Relaxed structures from a DFT study of these cases:
- a regular Ge-Ge bond with added NH near the interface of GeO2 on Ge(001)
- a regular Ge-Ge bond near the interface of GeO2 on Ge(001)

They can include metastable forms and reference structures, such as a clean host or a free molecule. Learned potentials proposed many of the starting structures, and made any amorphous part.

A periodic cell (Ge124H7NO63), relaxed in r2SCAN:
195
Lattice="11.3532 0 0 0 11.3532 0 0.4811 -0.3806 28.5721" pbc="T T T"
O 4.999 4.831 0.096
H 4.36 9.292 0.061
O 5.777 0.589 0.574
O 3.146 2.823 0.822
O 8.569 8.236 0.775
H 11.148 5.428 1.024
Ge 7.205 1.379 1.3
Ge 2.034 7.45 1.276
Ge 9.754 9.482 1.292
Ge 1.962 1.653 1.474
Ge 4.27 4.029 1.5
Ge 10.179 4.362 1.528
Ge 3.865 9.18 1.484
Ge 7.446 7.119 1.651
Ge 0.19 8.404 2.635
Ge 8.597 11.195 2.634
Ge 2.938 5.638 2.733
Ge 3.056 11.181 2.717
Ge 0.169 2.757 2.765
Ge 5.91 2.794 2.819
Ge 5.732 8.36 2.855
Ge 8.737 5.601 3.016
Ge 10.061 1.262 4.082
Ge 1.516 9.873 4.138
Ge 4.495 1.259 4.155
Ge 1.55 4.204 4.189
Ge 10.218 7.05 4.249
Ge 7.188 9.865 4.163
Ge 7.255 4.172 4.303
Ge 4.391 6.906 4.265
Ge 3.02 2.724 5.522
Ge 8.698 2.689 5.59
Ge 2.955 8.418 5.568
Ge 8.681 8.459 5.554
Ge 0.107 11.25 5.575
Ge 5.807 5.543 5.699
Ge 0.198 5.588 5.673
Ge 5.856 11.257 5.654
Ge 1.574 1.316 6.947
Ge 10.1 4.135 7.012
Ge 7.272 7.024 6.988
Ge 4.399 9.818 7
Ge 10.064 9.847 7.035
Ge 7.281 1.313 7.055
Ge 4.394 4.098 7.055
Ge 1.604 7.002 7.064
Ge 2.989 -0.094 8.389
Ge 0.175 2.708 8.402
Ge 8.665 5.579 8.39
Ge 0.151 8.417 8.434
Ge 5.84 8.412 8.417
Ge 8.666 -0.106 8.483
Ge 5.839 2.711 8.461
Ge 3.003 5.554 8.468
Ge 1.572 4.1 9.849
Ge 7.263 4.175 9.825
Ge 10.067 6.989 9.827
Ge 1.606 9.828 9.824
Ge 4.398 1.292 9.857
Ge 10.125 1.306 9.859
Ge 4.456 6.977 9.852
Ge 7.213 9.832 9.883
Ge 8.697 2.771 11.217
Ge 11.479 5.531 11.194
Ge 3.053 8.431 11.245
Ge 0.206 -0.13 11.252
Ge 5.774 -0.117 11.313
Ge 3.001 2.702 11.297
Ge 5.843 5.547 11.278
Ge 8.648 8.404 11.265
Ge 1.621 6.922 12.519
Ge 7.245 1.373 12.595
Ge 10.122 9.814 12.643
Ge 1.591 1.257 12.724
Ge 4.427 4.13 12.713
Ge 10.093 4.164 12.68
Ge 7.215 6.998 12.695
Ge 4.364 9.839 12.818
Ge 8.734 0.016 13.944
Ge 11.521 8.218 13.927
Ge 11.518 2.708 14.048
Ge 5.835 2.681 14.126
Ge 2.977 5.591 14.05
Ge 8.618 5.562 14.078
Ge 5.845 8.412 14.188
Ge 2.869 -0.167 14.332
Ge 1.647 4.081 15.436
Ge 10.175 6.853 15.444
Ge 7.436 9.916 15.364
Ge 10.15 1.289 15.487
Ge 7.215 4.176 15.53
Ge 4.5 1.208 15.637
Ge 4.269 7.037 15.578
Ge 1.391 9.453 15.634
Ge 9.374 8.897 16.493
Ge 8.932 2.956 16.733
N 11.127 9.819 16.734
Ge 11.382 5.236 16.82
Ge 5.612 5.472 16.844
Ge 6.045 -0.223 16.926
Ge 3.358 3.016 16.88
Ge 0.331 0.395 17.277
O 10.102 4.131 17.344
Ge 2.924 8.346 17.28
O 4.487 4.256 17.5
H 11.422 9.393 17.621
H 6.848 0.66 17.878
H 0.632 5.721 18.114
O 6.335 6.485 18.126
O 8.693 8.927 18.13
O 8.366 2.252 18.267
O 2.584 2.464 18.373
Ge 4.656 9.74 18.368
O 2.147 7.392 18.645
O 10.598 0.45 18.768
O 3.877 11.075 19.239
O 10.691 7.35 19.42
O 0.915 9.678 19.454
O 6.724 3.979 19.562
O 5.481 8.765 19.614
Ge 6.313 7.231 19.711
Ge 9.25 8.341 19.677
Ge 8.22 3.062 19.793
Ge 0.956 7.958 19.814
Ge 2.627 3.006 20.026
Ge 11.01 10.766 20.092
O 9.605 4.038 20.189
O 1.085 3.758 20.302
O 3.818 4.248 20.291
O 7.937 7.444 20.353
Ge 5.486 4.447 20.722
O 9.707 9.724 20.66
Ge 3.935 0.251 20.894
O 5.614 6.179 20.935
O 2.884 1.63 21.066
O 8.005 1.932 21.11
Ge 10.984 3.899 21.246
O 0.458 0.276 21.343
O 5.579 0.696 21.298
O 1.251 7.672 21.511
O 3.461 10.253 21.883
Ge 6.546 1.919 22.078
O 10.96 5.41 22.077
O 5.839 3.527 22.168
O 10.794 2.691 22.473
O 5.665 8.459 22.576
Ge 11.297 1.06 22.8
Ge 0.427 6.754 22.779
Ge 4.385 9.531 23.17
O 9.935 0.185 23.391
O 10.425 7.57 23.579
O 6.95 1.535 23.716
O 3.409 2.832 23.67
O 7.688 6.463 23.685
Ge 6.097 7.215 23.762
O 1.269 0.99 23.927
O 4.659 6.17 23.937
O 1.694 6.282 23.891
H 3.939 3.563 24.011
O 3.202 8.652 24.107
O 4.975 10.861 24.14
Ge 3.179 6.962 24.547
Ge 6.515 0.127 24.642
Ge 9.22 6.758 24.592
Ge 2.117 2.299 24.709
O 7.867 10.365 24.664
O 1.003 3.628 24.898
Ge 9.449 -0.254 25.01
O 10.022 5.281 25.096
O 5.995 8.251 25.184
O 10.468 9.79 25.535
H 9.381 0.902 25.982
Ge 11.223 4.365 25.987
O 8.718 7.663 26.018
O 2.815 1.639 26.17
O 6.362 0.716 26.286
O 3.094 6.705 26.277
O 1.673 10.278 26.442
Ge 7.075 8.04 26.528
O 10.377 3.041 26.781
O 0.489 7.776 26.875
Ge 11.527 9.487 26.866
Ge 2.643 0.193 27.12
O 0.822 5.159 27.232
O 6.384 6.631 27.288
Ge 1.742 6.661 27.422
O 6.899 9.487 27.497
O 4.173 10.771 27.478
O 8.116 4.375 27.645
Ge 5.913 10.961 27.55
Ge 9.352 3.245 28.204
Ge 6.939 5.424 28.436
O 10.788 9.934 28.395
O 8.596 1.671 28.502
O 1.756 0.61 28.568

A periodic cell (Ge124H7NO63, charge -1, net moment 1 μB), relaxed in r2SCAN:
195
Lattice="11.3532 0 0 0 11.3532 0 0.4811 -0.3806 28.5721" pbc="T T T"
O 5.037 4.831 0.095
H 4.39 9.281 0.06
O 5.791 0.585 0.571
O 3.179 2.839 0.787
O 8.607 8.236 0.756
H 11.161 5.426 1.003
Ge 7.22 1.379 1.301
Ge 2.054 7.448 1.271
Ge 9.785 9.484 1.288
Ge 2.004 1.672 1.47
Ge 4.296 4.034 1.496
Ge 10.202 4.361 1.531
Ge 3.89 9.175 1.485
Ge 7.488 7.131 1.657
Ge 0.216 8.405 2.632
Ge 8.623 11.195 2.628
Ge 2.96 5.638 2.73
Ge 3.084 11.189 2.701
Ge 0.199 2.758 2.758
Ge 5.929 2.796 2.82
Ge 5.764 8.363 2.849
Ge 8.767 5.603 3.017
Ge 10.09 1.263 4.074
Ge 1.546 9.883 4.124
Ge 4.516 1.261 4.156
Ge 1.575 4.205 4.19
Ge 7.216 9.867 4.163
Ge 7.28 4.174 4.299
Ge 4.422 6.908 4.256
Ge 10.246 7.055 4.252
Ge 3.041 2.72 5.52
Ge 8.723 2.687 5.58
Ge 2.98 8.42 5.551
Ge 8.701 8.457 5.552
Ge 0.132 11.247 5.564
Ge 5.829 5.541 5.694
Ge 0.224 5.59 5.676
Ge 5.879 11.258 5.652
Ge 1.593 1.313 6.946
Ge 10.122 4.132 7.008
Ge 7.292 7.02 6.988
Ge 4.421 9.814 6.995
Ge 10.09 9.846 7.028
Ge 7.308 1.314 7.05
Ge 4.416 4.096 7.051
Ge 1.637 7.01 7.058
Ge 3.003 -0.105 8.384
Ge 0.192 2.702 8.399
Ge 8.683 5.57 8.387
Ge 0.171 8.411 8.422
Ge 5.855 8.404 8.414
Ge 8.686 -0.114 8.473
Ge 5.856 2.703 8.453
Ge 3.021 5.55 8.456
Ge 4.416 1.283 9.85
Ge 1.593 4.1 9.84
Ge 7.276 4.166 9.822
Ge 4.468 6.97 9.85
Ge 10.091 6.982 9.818
Ge 1.617 9.82 9.823
Ge 10.141 1.298 9.856
Ge 7.236 9.825 9.876
Ge 8.708 2.757 11.212
Ge 11.496 5.522 11.187
Ge 3.065 8.423 11.244
Ge 0.214 -0.142 11.251
Ge 5.788 -0.134 11.304
Ge 3.009 2.687 11.283
Ge 5.851 5.533 11.273
Ge 8.663 8.387 11.255
Ge 1.631 6.914 12.52
Ge 7.258 1.354 12.591
Ge 10.132 9.796 12.644
Ge 1.611 1.244 12.717
Ge 4.436 4.11 12.706
Ge 10.108 4.149 12.671
Ge 7.231 6.983 12.685
Ge 4.38 9.83 12.818
Ge 8.735 -0.011 13.947
Ge 11.527 8.199 13.935
Ge 11.527 2.685 14.036
Ge 2.983 5.571 14.043
Ge 5.84 2.656 14.12
Ge 8.618 5.533 14.061
Ge 5.848 8.387 14.172
Ge 2.864 11.153 14.318
Ge 1.644 4.068 15.428
Ge 10.165 6.827 15.432
Ge 7.422 9.895 15.362
Ge 10.158 1.27 15.481
Ge 7.222 4.151 15.523
Ge 4.493 1.183 15.615
Ge 4.268 7.023 15.573
Ge 1.381 9.421 15.667
Ge 9.352 8.863 16.491
Ge 8.94 2.935 16.73
N 11.097 9.783 16.749
Ge 11.373 5.218 16.806
Ge 5.611 5.448 16.828
Ge 3.359 2.993 16.858
Ge 6.016 11.099 16.918
Ge 0.327 0.352 17.269
Ge 2.888 8.269 17.296
O 10.113 4.1 17.359
O 4.488 4.23 17.491
H 11.388 9.358 17.638
H 6.818 0.617 17.882
H 0.631 5.724 18.09
O 6.342 6.443 18.125
O 8.675 8.87 18.134
O 8.37 2.224 18.263
Ge 4.623 9.692 18.347
O 2.594 2.429 18.356
O 2.16 7.336 18.718
O 10.606 0.436 18.778
O 3.852 11.029 19.233
O 10.679 7.309 19.462
O 0.895 9.637 19.455
O 6.71 3.941 19.553
O 5.472 8.736 19.6
Ge 6.304 7.204 19.7
Ge 9.237 8.306 19.684
Ge 8.213 3.035 19.784
Ge 0.947 7.922 19.841
Ge 2.618 2.974 20.005
Ge 11 10.733 20.09
O 9.581 4.027 20.204
O 1.069 3.721 20.267
O 3.802 4.218 20.292
O 7.919 7.418 20.366
Ge 5.474 4.42 20.708
O 9.685 9.703 20.653
Ge 3.921 0.219 20.879
O 5.6 6.149 20.924
O 2.869 1.599 21.051
O 7.996 1.903 21.102
Ge 10.983 3.876 21.229
O 5.563 0.67 21.286
O 0.454 0.213 21.361
O 1.24 7.675 21.546
O 3.453 10.231 21.887
Ge 6.533 1.893 22.064
O 10.981 5.381 22.073
O 5.829 3.501 22.157
O 10.806 2.663 22.451
O 5.663 8.437 22.575
Ge 11.3 1.035 22.798
Ge 0.427 6.728 22.792
Ge 4.381 9.508 23.169
O 9.923 0.198 23.407
O 3.4 2.823 23.647
O 10.42 7.541 23.582
O 6.936 1.513 23.703
O 7.685 6.438 23.687
Ge 6.096 7.195 23.762
O 1.276 0.97 23.921
O 4.662 6.146 23.933
O 1.695 6.252 23.902
H 3.94 3.545 23.989
O 3.203 8.625 24.107
O 4.974 10.836 24.141
Ge 3.182 6.935 24.55
Ge 6.513 0.108 24.638
Ge 9.216 6.733 24.595
Ge 2.12 2.284 24.698
O 7.867 10.349 24.661
O 0.995 3.603 24.887
Ge 9.445 -0.266 25.021
O 10.016 5.252 25.086
O 5.999 8.232 25.183
O 10.479 9.782 25.525
H 9.368 0.877 26.007
Ge 11.223 4.345 25.982
O 8.723 7.652 26.012
O 2.835 1.633 26.154
O 6.364 0.707 26.278
O 3.11 6.673 26.276
O 1.681 10.292 26.427
Ge 7.082 8.033 26.527
O 10.385 3.022 26.781
O 0.518 7.771 26.829
Ge 11.547 9.479 26.852
Ge 2.657 0.196 27.119
O 0.821 5.152 27.214
O 6.4 6.63 27.298
Ge 1.751 6.649 27.42
O 6.921 9.491 27.48
O 4.185 10.763 27.468
O 8.149 4.388 27.642
Ge 5.923 10.957 27.551
Ge 9.369 3.243 28.211
Ge 6.973 5.431 28.449
O 10.82 9.927 28.383
O 8.595 1.675 28.491
O 1.781 0.625 28.566

A periodic cell (Ge124H7NO63), relaxed in HSE06:
195
Lattice="11.3532 0 0 0 11.3532 0 0.4811 -0.3806 28.5721" pbc="T T T"
H 4.326 9.307 0.073
O 4.996 4.861 0.152
O 5.812 0.54 0.579
O 8.579 8.252 0.824
O 3.152 2.836 0.866
H 11.156 5.439 1.033
Ge 7.204 1.358 1.325
Ge 2.026 7.433 1.294
Ge 9.764 9.488 1.338
Ge 1.963 1.66 1.473
Ge 4.272 4.038 1.537
Ge 10.183 4.372 1.535
Ge 3.85 9.176 1.503
Ge 7.449 7.126 1.659
Ge 0.193 8.399 2.668
Ge 3.044 11.184 2.727
Ge 8.6 11.197 2.673
Ge 0.171 2.762 2.77
Ge 5.908 2.784 2.837
Ge 2.936 5.644 2.766
Ge 5.729 8.362 2.863
Ge 8.735 5.603 3.027
Ge 10.067 1.275 4.101
Ge 4.483 1.259 4.171
Ge 1.542 4.207 4.206
Ge 1.516 9.882 4.16
Ge 7.177 9.864 4.181
Ge 7.255 4.172 4.317
Ge 4.392 6.918 4.286
Ge 10.209 7.051 4.272
Ge 3.015 2.732 5.536
Ge 8.705 2.699 5.608
Ge 2.957 8.432 5.587
Ge 8.668 8.461 5.571
Ge 0.11 11.266 5.597
Ge 0.192 5.592 5.694
Ge 5.811 5.551 5.713
Ge 5.848 11.261 5.67
Ge 1.57 1.342 6.977
Ge 10.096 4.147 7.04
Ge 7.268 7.029 7.018
Ge 4.395 9.828 7.027
Ge 10.055 9.858 7.034
Ge 7.282 1.317 7.06
Ge 4.389 4.108 7.062
Ge 1.6 7.016 7.075
Ge 2.979 -0.081 8.409
Ge 0.178 2.743 8.444
Ge 8.664 5.586 8.424
Ge 5.838 8.425 8.446
Ge 11.483 8.428 8.432
Ge 8.675 -0.094 8.49
Ge 5.841 2.721 8.457
Ge 3.005 5.571 8.475
Ge 7.25 4.173 9.843
Ge 1.567 9.845 9.82
Ge 4.404 1.311 9.855
Ge 10.12 1.326 9.875
Ge 1.575 4.158 9.892
Ge 4.441 6.991 9.873
Ge 10.067 7.007 9.853
Ge 7.239 9.842 9.895
Ge 8.69 2.776 11.242
Ge 2.994 8.441 11.23
Ge 5.797 -0.096 11.292
Ge 11.539 -0.114 11.27
Ge 3.018 2.734 11.295
Ge 5.836 5.553 11.29
Ge 11.496 5.609 11.262
Ge 8.655 8.409 11.303
Ge 7.236 1.379 12.628
Ge 1.618 1.275 12.697
Ge 4.417 4.159 12.74
Ge 10.086 4.197 12.677
Ge 1.587 7.031 12.65
Ge 7.217 6.981 12.713
Ge 4.356 9.846 12.709
Ge 10.123 9.829 12.688
Ge 8.66 -0.053 13.977
Ge 11.567 2.76 14.001
Ge 5.854 2.733 14.148
Ge 2.959 5.613 14.093
Ge 8.665 5.592 14.123
Ge 5.712 8.367 14.089
Ge 11.582 8.433 14.127
Ge 3.003 -0.106 14.226
Ge 10.117 1.368 15.343
Ge 7.218 9.825 15.286
Ge 1.608 4.121 15.478
Ge 10.202 6.937 15.489
Ge 4.509 1.262 15.627
Ge 7.241 4.195 15.57
Ge 4.261 7.034 15.622
Ge 1.61 9.797 15.702
Ge 8.889 8.655 16.553
Ge 11.249 -0.193 16.785
Ge 8.933 2.922 16.775
Ge 3.316 3.017 16.883
Ge 11.337 5.269 16.878
Ge 5.622 5.478 16.901
Ge 5.966 11.101 16.897
N 9.91 10.008 17.247
O 10.022 4.183 17.312
Ge 2.933 8.384 17.292
O 4.491 4.22 17.43
H 9.229 10.605 17.716
H 6.896 0.586 17.779
O 8.157 8.318 18.143
H 0.58 5.651 18.209
O 8.497 2.131 18.307
O 6.231 6.337 18.311
O 11.348 0.548 18.409
O 2.572 2.476 18.385
Ge 4.665 9.706 18.426
O 2.045 7.375 18.523
O 3.944 11.072 19.281
O 10.621 7.455 19.377
O 1.1 9.66 19.545
O 6.813 3.891 19.571
Ge 9.164 8.417 19.583
O 5.48 8.728 19.654
Ge 8.297 2.984 19.817
Ge 6.4 7.25 19.798
Ge 0.916 7.947 19.752
Ge 11.191 10.839 19.791
Ge 2.687 2.999 20.042
O 9.71 3.929 20.161
O 3.932 4.203 20.23
O 9.669 10.006 20.156
O 1.194 3.78 20.455
O 7.955 7.617 20.561
Ge 5.58 4.424 20.712
Ge 3.995 0.241 20.932
O 5.761 6.13 21.014
O 11.703 0.498 21.081
O 2.97 1.631 21.075
O 8.066 1.876 21.139
O 5.637 0.66 21.344
Ge 11.028 3.843 21.296
O 1.205 7.557 21.429
O 3.5 10.27 21.935
Ge 6.605 1.891 22.097
O 10.927 5.345 22.13
O 5.903 3.49 22.153
O 10.761 2.645 22.518
O 5.652 8.419 22.579
Ge 11.313 1.006 22.682
Ge 0.409 6.713 22.752
Ge 4.417 9.513 23.203
O 10.099 -0.054 23.285
O 10.417 7.525 23.57
O 7.001 1.522 23.736
O 3.406 2.875 23.673
O 7.678 6.402 23.688
Ge 6.092 7.158 23.735
O 1.321 0.973 23.77
O 4.641 6.144 23.944
O 1.693 6.292 23.86
H 3.908 3.599 24.059
O 3.228 8.639 24.128
O 5.046 10.823 24.169
Ge 3.171 6.948 24.541
Ge 2.105 2.261 24.643
Ge 9.211 6.711 24.575
O 7.928 10.372 24.642
Ge 6.573 0.116 24.658
Ge 9.533 -0.291 24.921
O 0.968 3.553 24.903
O 10.018 5.255 25.115
O 6.012 8.2 25.152
O 10.452 9.772 25.625
H 9.52 0.976 25.751
Ge 11.214 4.324 25.985
O 8.704 7.62 25.992
O 2.792 1.577 26.093
O 6.417 0.682 26.303
O 3.061 6.693 26.268
Ge 7.071 8.004 26.502
O 1.677 10.252 26.484
O 10.362 3.027 26.805
Ge 11.536 9.476 26.926
O 0.486 7.77 26.973
Ge 2.653 0.184 27.109
O 0.822 5.133 27.21
O 6.392 6.608 27.286
Ge 1.736 6.627 27.432
O 6.869 9.444 27.469
O 4.191 10.796 27.479
Ge 5.93 10.936 27.554
O 8.095 4.338 27.694
Ge 9.349 3.229 28.227
Ge 6.939 5.424 28.447
O 1.785 0.651 28.548
O 10.834 9.938 28.462
O 8.62 1.658 28.559

A periodic cell (Ge124H7NO63, charge -1, net moment 1 μB), relaxed in HSE06:
195
Lattice="11.3532 0 0 0 11.3532 0 0.4811 -0.3806 28.5721" pbc="T T T"
O 4.996 4.847 0.141
H 4.313 9.309 0.065
O 5.8 0.555 0.563
O 8.577 8.249 0.811
O 3.147 2.832 0.855
H 11.15 5.431 1.02
Ge 7.2 1.358 1.316
Ge 2.026 7.433 1.299
Ge 9.762 9.483 1.337
Ge 1.961 1.657 1.473
Ge 4.269 4.03 1.53
Ge 10.18 4.368 1.535
Ge 3.849 9.175 1.499
Ge 7.448 7.125 1.655
Ge 0.189 8.394 2.666
Ge 3.041 11.18 2.723
Ge 8.595 11.193 2.665
Ge 0.167 2.756 2.767
Ge 5.905 2.779 2.832
Ge 2.935 5.636 2.761
Ge 5.727 8.359 2.858
Ge 8.73 5.598 3.021
Ge 10.064 1.267 4.096
Ge 4.482 1.252 4.165
Ge 1.541 4.198 4.201
Ge 1.514 9.877 4.154
Ge 7.176 9.858 4.177
Ge 7.252 4.165 4.311
Ge 4.391 6.912 4.28
Ge 10.208 7.041 4.264
Ge 3.012 2.721 5.53
Ge 8.7 2.691 5.601
Ge 2.954 8.426 5.579
Ge 8.67 8.45 5.562
Ge 0.11 11.258 5.591
Ge 5.808 5.543 5.707
Ge 0.188 5.583 5.686
Ge 5.845 11.252 5.663
Ge 1.574 1.327 6.974
Ge 10.096 4.133 7.032
Ge 7.27 7.019 7.008
Ge 4.393 9.819 7.021
Ge 10.059 9.844 7.024
Ge 7.278 1.308 7.053
Ge 4.386 4.098 7.053
Ge 1.595 7.009 7.063
Ge 2.987 -0.091 8.413
Ge 0.174 2.723 8.433
Ge 8.666 5.577 8.413
Ge 5.837 8.412 8.433
Ge 11.492 8.425 8.429
Ge 5.835 2.709 8.451
Ge 2.994 5.559 8.457
Ge 8.666 11.236 8.472
Ge 7.249 4.162 9.829
Ge 4.433 6.975 9.848
Ge 10.068 7.004 9.839
Ge 1.583 9.831 9.828
Ge 4.412 1.302 9.868
Ge 10.119 1.288 9.851
Ge 1.575 4.139 9.873
Ge 7.226 9.832 9.887
Ge 8.683 2.736 11.202
Ge 11.498 5.594 11.232
Ge 3.035 8.438 11.236
Ge 0.194 -0.124 11.266
Ge 5.801 -0.113 11.314
Ge 3.005 2.718 11.293
Ge 5.819 5.54 11.265
Ge 8.647 8.402 11.285
Ge 7.263 1.356 12.645
Ge 10.082 4.154 12.609
Ge 1.623 6.993 12.608
Ge 1.627 1.254 12.706
Ge 4.427 4.133 12.73
Ge 7.179 6.984 12.683
Ge 10.125 9.804 12.669
Ge 4.342 9.867 12.767
Ge 8.744 -0.028 14.001
Ge 11.531 2.736 13.969
Ge 8.569 5.48 14.003
Ge 11.542 8.318 14.049
Ge 2.99 5.607 14.081
Ge 5.767 8.408 14.133
Ge 5.827 2.673 14.15
Ge 2.818 11.115 14.311
Ge 10.113 6.773 15.305
Ge 7.343 9.852 15.331
Ge 10.277 1.263 15.444
Ge 1.631 4.082 15.426
Ge 4.439 1.184 15.593
Ge 7.233 4.135 15.556
Ge 4.234 7.081 15.625
Ge 1.016 9.61 15.997
Ge 9.12 8.625 16.446
Ge 8.999 2.884 16.735
Ge 11.329 5.251 16.754
N 10.673 9.523 16.845
Ge 3.345 3.013 16.871
Ge 5.626 5.489 16.868
Ge 5.969 11.093 16.884
Ge 0.888 0.743 17.008
O 10.109 4.113 17.336
Ge 2.776 8.364 17.324
O 4.503 4.236 17.446
H 10.469 10.374 17.361
H 6.81 0.604 17.825
H 0.554 5.849 18.015
O 8.377 8.512 18.06
O 6.346 6.362 18.241
O 8.476 2.166 18.284
O 11.123 0.494 18.443
O 2.56 2.558 18.412
Ge 4.596 9.701 18.356
O 2.124 7.335 18.7
O 3.932 11.087 19.255
O 10.658 7.42 19.527
O 6.812 3.909 19.575
Ge 9.213 8.415 19.578
O 5.427 8.712 19.585
O 1.12 9.668 19.606
Ge 6.375 7.26 19.742
Ge 8.305 3.003 19.789
Ge 0.951 7.951 19.847
Ge 11.202 10.839 19.848
Ge 2.7 3.047 20.074
O 9.705 3.955 20.184
O 9.697 9.995 20.178
O 3.931 4.255 20.277
O 1.2 3.796 20.519
O 7.934 7.642 20.473
Ge 5.594 4.445 20.719
Ge 4.009 0.252 20.9
O 5.765 6.156 20.986
O 0.395 0.509 21.119
O 3.004 1.656 21.073
O 8.075 1.896 21.121
O 5.649 0.662 21.338
Ge 11.016 3.866 21.321
O 1.234 7.604 21.538
O 3.504 10.288 21.916
Ge 6.616 1.902 22.076
O 5.915 3.502 22.157
O 10.926 5.359 22.175
O 10.747 2.658 22.538
O 5.653 8.434 22.578
Ge 11.326 1.029 22.705
Ge 0.408 6.725 22.805
Ge 4.409 9.528 23.186
O 10.119 -0.046 23.299
O 10.409 7.539 23.611
O 7.007 1.526 23.719
O 3.416 2.905 23.688
O 7.671 6.415 23.695
Ge 6.086 7.176 23.735
O 1.333 0.999 23.795
O 4.636 6.16 23.946
O 1.676 6.297 23.933
H 3.909 3.643 24.06
O 3.225 8.651 24.119
O 5.04 10.83 24.164
Ge 6.569 0.123 24.64
Ge 9.198 6.716 24.595
Ge 3.171 6.966 24.559
O 7.923 10.377 24.626
Ge 2.117 2.291 24.658
Ge 9.524 -0.284 24.923
O 0.97 3.574 24.91
O 10.002 5.257 25.133
O 6.005 8.209 25.157
O 10.425 9.775 25.644
H 9.499 0.982 25.754
Ge 11.215 4.339 25.994
O 8.689 7.617 26.014
O 2.803 1.608 26.109
O 6.416 0.685 26.288
O 3.085 6.723 26.29
Ge 7.055 8.005 26.513
O 1.656 10.291 26.454
O 10.37 3.035 26.809
Ge 11.535 9.49 26.925
O 0.505 7.789 26.96
Ge 2.65 0.199 27.103
O 0.829 5.152 27.21
O 6.375 6.607 27.291
Ge 1.748 6.644 27.441
O 6.861 9.451 27.47
O 4.185 10.794 27.454
Ge 5.923 10.944 27.542
O 8.094 4.342 27.684
Ge 9.346 3.231 28.226
Ge 6.934 5.42 28.447
O 1.782 0.645 28.546
O 8.613 1.659 28.546
O 10.843 9.94 28.467
